DFT results

Task: estimate the TASK result for Mg on In's site near the interface of amorphous HfO2 on amorphous In2O3 (3.0 Å into the amorphous In2O3 from interface 1) (remark: one site in one model; the glass itself may hold the carrier; includes a wider rearrangement of the stack; the same calculation in HSE06 missed its lab check).
Answer: thermodynamic transition level ε(+1/-1) relative to the valence band maximum of amorphous In2O3 0.84 eV